r²SCAN+rVV10 run on SrMn2N2 in P-3m1 finished: V/N = 14 Å^3/atom
PBE run on rhombohedral Ge₃Sb₄O₁₂ in R3 finished: net magnetic moment μ = 0.0 μB per atom
r²SCAN+rVV10 run on tetragonal Rb₂Te (rubidium telluride) in I4₁/amd finished: E_form = -1.0 eV/atom
r²SCAN+U+rVV10 run on LiV2O5 in Cmc21 finished: ρ = 3.18 g/cm^3, formation energy ΔE_cp relative to the most competing phases = 56 meV atom⁻¹
r²SCAN+U+rVV10 run on rhombohedral Mn₂O₃ (manganese(III) oxide) in R3̄ finished: E_form = -2.0 eV/atom; vs expt.: Mn2O3 (cubic, Ia-3): formation enthalpy -958 kJ/mol (298 K)
r²SCAN+rVV10 run on monoclinic InSiI₅ in P2₁/m finished: E_form = -0.5 eV/atom
r2SCAN run on orthorhombic intermetallic Ca₂Ir₂Hg in Immm (remark: the magnetic order is undecided) finished: net magnetic moment μ = 0.1 μB per atom
r2SCAN run on antiperovskite La₃SnC finished: calculated bandgap = 0.0 eV